Al2O3-on-SiO2 dielectric stack on the (001) surface of silicon, Si atom (bonded to 4 O at 1.59 to 1.66 Å; 2.4 Å into the amorphous SiO2 from the Si/SiO2 interface at the channel's lower face) in a stack
functional: HSE06 ΔSCF
remark: atoms' shifts narrowly missed their lab check; one small model of the interface; the frozen core made Si's shifts 12% too large in test molecules; includes this model's interface dipole
Si 2p core-level shift with respect to the mean binding energy in the silicon interior: 4.08 eV

uncovered (111) face of rhodium, surface Rh atom (bonded to 9 Rh, and to O and Ru of the adsorbate; 0.1 Å above the adsorbate-free surface's top heavy atom) beside reacted RuO4 (split into O3Ru (on Rh) and O (on Rh)), at a coverage of 1.01/nm²
functional: r²SCAN+rVV10
remark: other products may be lower
smallest bonded Rh–Rh distance: 2.67 Å
longest Rh–Rh bond length: 2.80 Å
bond length between surface Rh and adsorbate O: 2.01 Å
bond length between surface Rh and adsorbate Ru: 2.62 Å

heavily doped GaAs (F-43m) with 3.12% substitution of Ga by Sn ([Sn] = 6.9×10²⁰ cm⁻³), neutral dopants on a regular lattice, r2SCAN cell of the dopant-free crystal, SOC off
functional: TASK on r²SCAN geometries
remark: not checked against measurements; the mass is rough, as the band is strongly mixed
Fermi-surface band velocity as a fraction of the undoped band's, corrected for folding by the dopant superlattice: 0.91

a-In–Ga–Zn–O with cation ratio In:Ga:Zn = 2:1:2, In atom (bonded to 5 O; 3.50 Å from the defect) at an O vacancy holding two H (charge +2; as one H on metal and a hydroxyl; the missing O was bonded to 2 In, 1 Ga and 1 Zn; nearest metals Zn at 1.9 Å, In at 2.2 Å, Ga at 2.4 Å, In at 2.6 Å and Zn at 3.2 Å)
functional: DFT-r2SCAN
remark: such values missed their lab check, which had only other elements; a learned potential made the glass
¹¹⁵In quadrupole coupling C_Q (eQV_zz/h): 307 MHz
electric field gradient asymmetry parameter: 0.46

Mo(HBr)(NH)Br3/β-Mo2N(001) (mixed Mo/N termination)
functional: optB88-vdW//rev-vdW-DF2
remark: the same calculation in rev-vdW-DF2 missed its lab check
energy of formation from Mo(s), HBr(g), NH3(g) and H2(g): -6.50 eV

free film of rock salt (Fm-3m) AlN, bare, from bulk and surface energies alone
functional: LDA on r²SCAN+rVV10 geometries
remark: the same calculation in r2SCAN+rVV10 missed its lab check; rough under about 2 nm
thickness below which it is more stable than the wurtzite (P63mc) phase (at that phase's density): 1.0 nm

bromellite (beryllium monoxide), tantalum substituting for beryllium, at the chemical-potential limit giving the lowest formation energy, Δμ(Ta) = 0 eV, Δμ(Be) = -1.59 eV (elemental references)
functional: r²SCAN with HSE06 band edges
remark: not converged with the cell's size; not checked against measurements
defect formation energy of the +1 charge state for EF at the valence band edge: 1.58 eV
defect formation energy of the 0 charge state for EF at the valence band edge: 8.41 eV
defect formation energy of the -1 charge state for EF at the valence band edge: 15.98 eV
defect formation energy of the -2 charge state for EF at the valence band edge: 24.23 eV
formation energy with the Fermi level at midgap: 6.37 eV

ZnInGaO4 (R3m), Nb on Ga's site, ordered model, charge +2, no free-carrier scattering, 1e20 defects/cm³
functional: PBEsol (partly with r²SCAN force constants) + T-matrix and Boltzmann transport
remark: the same calculation in r2SCAN missed its lab check on dopants that give free carriers; the defect's scattering is probably a little low; the real, disordered material conducts heat much less well
mean phonon relaxation rate due to defect scattering at 0.5 THz: 0.014 ns⁻¹
mean phonon relaxation rate due to defect scattering at 1 THz: 0.21 ns⁻¹
mean phonon relaxation rate due to defect scattering at 1.5 THz: 1.1 ns⁻¹
mean phonon relaxation rate due to defect scattering at 2 THz: 4.6 ns⁻¹
mean phonon relaxation rate due to defect scattering at 3 THz: 38 ns⁻¹
mean phonon relaxation rate due to defect scattering at 4 THz: 64 ns⁻¹

CoTaSi (Pnma), after r2SCAN structural relaxation, unit cell with b < a < c
functional: DFT-r2SCAN
mean Fermi velocity vF: 2.43 ×10⁵ m/s

fluorinated silica glass (SiOF) at 7 at.% F (simulated as Si36F8O68), reaction Si-F + HCl → Si-Cl + HF of one molecule with one Si-F bond, for a single 1.58 Å bond judged typical, the attacked silicon binding fluorine at 1.58 Å and three oxygen atoms at 1.60, 1.60 and 1.63 Å, the leaving fluorine binding 1 Si
functional: r²SCAN+rVV10
remark: this method missed its lab check on reaction energies; the glass is a bond-switching model
ΔrG at 25 °C and gas partial pressures of 1 bar each, with the by-product released as a gas: 0.66 eV
ΔrG at 400 °C and gas partial pressures of 1 bar each, with the by-product released as a gas: 0.66 eV
ΔrG at 900 °C and gas partial pressures of 1 bar each, with the by-product released as a gas: 0.67 eV

monoclinic HfO2 (P21/c), Si on Hf's site next to interstitial N, charge +3
functional: DFT-r2SCAN
remark: such values missed their lab check
initial-state O 1s core-level binding energy shift relative to the pristine crystal for an atom 3.5 Å from the defect center: 0.72 eV
initial-state O 1s core-level binding energy shift relative to the pristine crystal for an atom 3.9 Å from the defect center: 0.49 eV

gaseous MoBr3
functional: ωB97M-V//PBE0-D3(BJ)
relative energy of the broken-symmetry doublet (quartet = 0): 63.8 kJ/mol

low-cristobalite SiO2(101) (single-silanol coverage: 4.9 nm⁻²), band of the symmetric C-H stretch of CH3 bonded to C (one mode per cell) at the reacting site after the step O-H* + Si(nPr)(OMe)3 → O-Si(nPr)(OMe)2* + MeOH, A_cell = 1.6 nm²
functional: rev-vdW-DF2
remark: the product may have lower forms
mean bond length ⟨r⟩ of the stretching bonds: 1.103 Å

adsorbed Mo(CO)6 on tetragonal MoSi2(112) (Si termination, 19.4 Mo/nm² preadsorbed), lateral cell area: 1.65 nm²
functional: rev-vdW-DF2
remark: this method missed its lab check on clean surfaces; an adsorbed state may be short-lived
ΔE_ads (negative for stable adsorption): -5.27 eV

amorphous Ta2O5 with 4.7 OH per nm², tricarbonyl(trimethylenemethane)ruthenium adsorbed on a full inhibitor layer of aniline (bound by aniline + OH* → C6H6N* + H2O; 3.9 per nm²), less one molecule per cell,, 1.27 nm² cell
functional: rev-vdW-DF2//r²SCAN+rVV10
remark: not checked against measurements; one patch of a glass that a learned potential made; the slab has a lower form
molecular E_ads, negative for exothermic adsorption: -0.50 eV

gas-phase reaction HfCl4(PMe3) → HfCl4 + PMe3
functional: ωB97M-V//PBE0-D3(BJ)
remark: not checked against measurements
bond strength as the dissociation enthalpy at T = 298 K: 98.9 kJ/mol
reaction Gibbs energy, ΔrG, at T = 298 K and p = 1 bar: 52 kJ/mol
reaction Gibbs energy, ΔrG, at T = 500 K and p = 1 bar: 18 kJ/mol
reaction Gibbs energy, ΔrG, at T = 700 K and p = 1 bar: -16 kJ/mol